| Compound | Case | Functional | Remark | Result |
|---|---|---|---|---|
| antipolar orthorhombic (Pbca) Hf0.5Zr0.5O2 | clamped to the polar phase's (011) plane at +1% biaxial strain, in its own lowest orientation, one quasi-random Hf16Zr16O64 cell | HSE06 on r2SCAN+rVV10 geometries | not checked against measurements | calculated bandgap energy 5.60 eV |
| tetragonal (P42/nmc) HfO2 with Na on 6.25% of the cation sites and compensating vacancies on 4.69% of the O sites | stress-free, one quasi-random Hf30Na2O61 cell | HSE06 | not checked against measurements; the tetragonal cell is distorted, and is tetragonal only on average | calculated bandgap energy (counting any defect levels) 6.05 eV |
| WS₂ 6-layer with stacking sequence AbA/BcB/CaC/BcB/AbA/BcB | stacking order: bottom → top, anions: uppercase | LDA | not checked against measurements | calculated bandgap energy 0.91 eV |
| wurtzite GaN with Zn on 6.25% of the cation sites and W on 2.08% of the cation sites | stress-free, one quasi-random Ga44Zn3WN48 cell, lowest unconstrained path found for polarization reversal in 48 formula units | HSE06 on r2SCAN+rVV10 geometries | - | calculated bandgap energy (at the transition state) 2.59 eV |
| (Nd, Al) co-substituted perovskite BaTiO₃ (4 Nd on Ba sites and 4 Al on Ti sites per 8 formula units) | one SQS, stress-free, space group Cc | DD-PBE0 on r2SCAN+rVV10 geometries | not checked against measurements; 4f levels left out | calculated bandgap energy 3.96 eV |
| antipolar Pbca phase of ZrO₂ with Ba substituted on 6.25% of the cation sites and 3.12% of the O sites vacant for charge compensation | epitaxially strained to the (001) plane of the polar phase at 0% biaxial strain, in its own lowest-energy orientation, single Zr₃₀Ba₂O₆₂ SQS | HSE06 on r2SCAN+rVV10 geometries | not checked against measurements | calculated bandgap energy (counting any defect levels) 5.33 eV |
| wurtzite ZnS with Ca on 4.17% of the cation sites | stress-free, one quasi-random Zn46Ca2S48 cell, lowest unconstrained path found for polarization reversal in 48 formula units | HSE06 on r2SCAN+rVV10 geometries | - | calculated bandgap energy (at the transition state) 3.42 eV |
| (001)-oriented BaTiO₃/BaZrO₃ perovskite superlattice | 1 then 1 cation planes, unstressed, s.g. Amm2 | r2SCAN+rVV10 | not checked against measurements | calculated bandgap energy 3.23 eV |
| La-doped wurtzite ZnO with La on 12.5% of cation sites and charge-compensating vacancies on 6.25% of cation sites | zero stress, one Zn₃₉La₆O₄₈ SQS supercell, best unconstrained minimum-energy path found for switching 48 f.u. | HSE06 on r2SCAN+rVV10 geometries | - | calculated bandgap energy (at the transition state) 2.70 eV |
| (La, Cl)-codoped TiO₂ in the α-PbO₂ structure (1 La_Ti + 1 Cl_O in 16 f.u.) | most stable configuration found, fully relaxed cell, P1 symmetry | HSE06 on r2SCAN+rVV10 geometries | not checked against measurements; the α-PbO2-type cell is partly reconstructed; the α-PbO2-type cell's phonons weren't tested | calculated bandgap energy 3.94 eV |
| antipolar orthorhombic (Pbca) HfO2 with Sc on 12.5% of the cation sites and compensating vacancies on 3.12% of the O sites | clamped to the polar phase's (111) plane at 0% biaxial strain, in its own lowest orientation, one quasi-random Hf28Sc4O62 cell | LDA | not checked against measurements | calculated bandgap energy (counting any defect levels) 3.71 eV |
| a bilayer of GaSe-type Ga2SeTe (Se-Ga-Ga-Te from the bottom) on SnSe2 in AbC BaaB stacking | sites lettered from the bottom, anions in capitals, strained to a common lattice | LDA | not checked against measurements; rough, as the gap is nearly or fully closed; a negative gap means that bands overlap | calculated bandgap energy 0.00 eV |